Simulation summary

An O atom (bonded to 2 Ga and 1 Zn at 1.83 to 1.88 Å) in amorphous InGaZnO$_4$ cooled from the melt at 3 K/ps (quenched, defect-free, sample ID 8) was studied in r²SCAN with semicore states (remark: such values missed their lab check; a learned potential made the glass), where its electric quadrupole coupling constant C_Q of the O-17 nucleus equals 5.62 MHz.
An O atom (bonded to 2 In and 1 Ga; 3.33 Å from the defect) at an O vacancy holding one H (charge -1; as H on metal; the missing O was bonded to 3 In; nearest metals In at 2.1 Å, In at 2.1 Å, In at 3.1 Å, In at 3.6 Å and Ga at 3.7 Å) in amorphous 10:1:1 indium-gallium-zinc oxide was studied in LAK on r²SCAN geometries (remark: such values missed their lab check; a learned potential made the glass; it may ionize in a larger cell; metals trap two of the electrons, and in HSE06 such forms are almost never as stable as charge +1; includes a lasting rearrangement of the glass), where its electric quadrupole coupling constant C_Q of the O-17 nucleus equals 4.91 MHz.
An O atom (bonded to 1 In, 2 Ga and 1 Zn; 2.51 Å from the defect) at an O vacancy holding two H (charge 0; as two H on metals; the missing O was bonded to 2 In and 2 Ga; nearest metals Ga at 1.7 Å, Ga at 2.2 Å, In at 2.4 Å, In at 2.4 Å and Zn at 3.6 Å) in amorphous 4:2:3 indium-gallium-zinc oxide was studied in LAK on r²SCAN geometries (remark: such values missed their lab check; a learned potential made the glass; the sign means little, as η is near 1), where its electric quadrupole coupling constant C_Q of the O-17 nucleus equals 2.52 MHz.
Within r²SCAN with semicore states, an O atom (bonded to 2 In, 1 Ga and 1 Zn at 1.88 to 2.21 Å) in amorphous 2:3:1 indium-gallium-zinc oxide (quenched, defect-free, sample ID 2) (remark: such values missed their lab check; a learned potential made the glass) is found to have an electric quadrupole coupling constant C_Q of the O-17 nucleus of 2.44 MHz.
Within LAK on r²SCAN geometries, an O atom (bonded to 4 In; 3.75 Å from the defect) at interstitial H (charge +1; as a hydroxyl; nearest metals In at 2.7 Å, In at 2.8 Å, In at 2.9 Å, In at 3.0 Å and In at 3.1 Å) in amorphous 4:1:1 indium-gallium-zinc oxide (remark: such values missed their lab check; a learned potential made the glass; includes a lasting rearrangement of the glass) is found to have an electric quadrupole coupling constant C_Q of the O-17 nucleus of -2.03 MHz.
An O atom (bonded to 1 Ga and 2 Zn at 1.84 to 1.96 Å) in amorphous GaZnO_x (Ga/Zn = 1/5) (quenched, defect-free, sample ID 1) was studied in r²SCAN with semicore states (remark: such values missed their lab check; a learned potential made the glass; the sign means little, as η is near 1), where its electric quadrupole coupling constant C_Q of the O-17 nucleus equals -3.96 MHz.
An O atom (bonded to 3 In and 1 Zn; 3.53 Å from the defect) at an O vacancy (charge 0; the missing O was bonded to 3 In and 1 Ga; nearest metals In at 2.1 Å, In at 2.1 Å, Ga at 2.2 Å, In at 2.4 Å and In at 2.6 Å) in amorphous In-Ga-Zn oxide (In:Ga:Zn = 3:1:1) was studied in LAK on r²SCAN geometries (remark: such values missed their lab check; a learned potential made the glass; it may ionize in a larger cell), where its electric quadrupole coupling constant C_Q of the O-17 nucleus equals 2.32 MHz.
Within r²SCAN, an O atom (bonded to 4 Zn at 1.94 to 1.97 Å) in amorphous 2:1:3 indium-gallium-zinc oxide (quenched, defect-free, sample ID 1) (remark: such values missed their lab check; a learned potential made the glass) is found to have an electric quadrupole coupling constant C_Q of the O-17 nucleus of -1.67 MHz and an asymmetry parameter of the nuclear quadrupole interaction of 0.65.
An O atom (bonded to 3 In; 3.49 Å from the defect) at an O vacancy (charge 0; the missing O was bonded to 2 In and 2 Zn; nearest metals Zn at 1.6 Å, In at 1.9 Å, In at 2.2 Å, Zn at 2.4 Å and In at 3.5 Å) in amorphous 2:1:1 indium-gallium-zinc oxide was studied in r²SCAN (remark: such values missed their lab check; a learned potential made the glass), where its electric quadrupole coupling constant C_Q of the O-17 nucleus equals 4.26 MHz and its asymmetry parameter of the nuclear quadrupole interaction equals 0.27.
An O atom (bonded to 1 In and 3 Zn; 3.67 Å from the defect) at an O vacancy (charge +2; the missing O was bonded to 3 In and 2 Zn; nearest metals Zn at 2.2 Å, In at 2.4 Å, In at 2.4 Å, Zn at 2.4 Å and In at 2.6 Å) in amorphous InZnO_x (In/Zn = 1/2) was studied in r²SCAN (remark: such values missed their lab check; a learned potential made the glass), where its electric quadrupole coupling constant C_Q of the O-17 nucleus equals 2.22 MHz and its asymmetry parameter of the nuclear quadrupole interaction equals 0.76.
Within HSE06 on r²SCAN geometries, an O atom (bonded to 1 Ga and 3 Zn; 3.51 Å from the defect) at an O vacancy holding one H (charge -1; as H on metal; the missing O was bonded to 3 Ga; nearest metals Ga at 1.8 Å, Ga at 2.0 Å, Ga at 2.3 Å, In at 2.8 Å and Ga at 2.9 Å) in amorphous 1:4:1 indium-gallium-zinc oxide (remark: such values missed their lab check; a learned potential made the glass; metals trap two of the electrons, and in HSE06 such forms are almost never as stable as charge +1; includes a lasting rearrangement of the glass) is found to have an electric quadrupole coupling constant C_Q of the O-17 nucleus of 3.56 MHz.
Within r²SCAN, an O atom (bonded to 2 In and 2 Zn; 2.65 Å from the defect) at interstitial H (charge -1; as H on metal; nearest metals Zn at 1.6 Å, Zn at 1.6 Å, In at 2.7 Å, Zn at 3.1 Å and Zn at 3.2 Å) in amorphous 1:3:6 indium-gallium-zinc oxide (remark: such values missed their lab check; a learned potential made the glass; usually not the lowest form at this charge; includes a lasting rearrangement of the glass) is found to have an electric quadrupole coupling constant C_Q of the O-17 nucleus of -2.64 MHz and an asymmetry parameter of the nuclear quadrupole interaction of 0.38.